According to SevenNet-0+D3(BJ) (machine-learned potential), tetragonal LiOPSr2 (#123) has an incompressibility of 59 GPa.
At the MACE-MPA-0 (machine-learned potential) level, tetragonal AlHfY (#129) shows an incompressibility of 75 GPa.
According to PET-MAD-S 1.6 (machine-learned potential), cubic F6Rb2Zn (#225) has an incompressibility of 19 GPa.
At the GGA-PBEsol level, orthorhombic GaPtSrY (#38) shows an incompressibility of 54 GPa.
At the HSE level, LaZrBi (P4/nmm) shows an incompressibility of 73 GPa.
At the GGA-PBEsol level, VMo (Cmmm) shows an incompressibility of 241 GPa.
At the SevenNet-l3i5 (machine-learned potential) level, tetragonal AlHfZr2 (#123) shows an incompressibility of 104 GPa.
At the SG4 level, tetragonal Cu2InMg3 (#123) shows an incompressibility of 61 GPa.
At the GGA-PBEsol level, rhombohedral Cs3K3S2Se3Te (#146) shows an incompressibility of 15 GPa.
According to MACE-MPA-0 (machine-learned potential), orthorhombic C4NbTa2W (#65) has an incompressibility of 384 GPa.
According to GGA-PBEsol, monoclinic K2O3Te (#9) has an incompressibility of 24 GPa.
At the GGA-PBEsol level, orthorhombic AlGa2NP2 (#44) shows an incompressibility of 108 GPa.
At the PET-OMAD-S (machine-learned potential) level, tetragonal Au2CuY (#123) shows an incompressibility of 106 GPa.
At the PET-OMAD-S (machine-learned potential) level, rhombohedral Ag3As2Cs3 (#166) shows an incompressibility of 20 GPa.
According to GGA-PBEsol, trigonal CNbSnTa (#164) has an incompressibility of 184 GPa.
According to HSE, MgScRh (I4mm) has an incompressibility of 78 GPa.
At the GGA-PBEsol level, tetragonal CuMo2Rh (#123) shows an incompressibility of 259 GPa.
At the GGA-PBEsol level, AgMgAsS4 (I-4) shows an incompressibility of 35 GPa.
At the r²SCAN level, hcp Ir (P63/mmc) shows an incompressibility of 376 GPa. Measurements on Ir (Fm-3m) find a bulk modulus of 364 GPa.
At the PET-OMat-S (machine-learned potential) level, orthorhombic MoSi2Zr (#26) shows an incompressibility of 165 GPa.
According to Stillinger-Weber (force field), trigonal HgSTe3Zn3 (#156) has an incompressibility of 64 GPa.
At the GGA-PBEsol level, NbW2VC4 (Cmm2) shows an incompressibility of 342 GPa.
At the PET-OMat-S+D3(BJ) (machine-learned potential) level, monoclinic Br3H3S3Ti2Zr (#8) shows an incompressibility of 54 GPa.
At the PET-MAD-S 1.6+D3(BJ) (machine-learned potential) level, monoclinic FSe2 (#12) shows an incompressibility of 29 GPa.
According to PET-OMAD-S (machine-learned potential), MgAs2 (I4122) has an incompressibility of 38 GPa.
At the rigid-ion Morse (force field) level, orthorhombic O5Sr2Zn3 (#71) shows an incompressibility of 113 GPa.
At the GGA-PBEsol level, tetragonal Ag2CdGeTe4 (#82) shows an incompressibility of 46 GPa.
According to MACE-MPA-0 (machine-learned potential), orthorhombic AuCsMgTe2 (#67) has an incompressibility of 17 GPa.
According to rev-vdW-DF2, BaPtInSn2 (Imm2) has an incompressibility of 56 GPa.
At the GGA-PBEsol level, hexagonal BrFr6IO2 (#187) shows an incompressibility of 12 GPa.
At the rVV10 level, InS3 (P1) shows an incompressibility of 22 GPa.
According to GGA-PBEsol, cubic AgAsCaSr (#216) has an incompressibility of 46 GPa.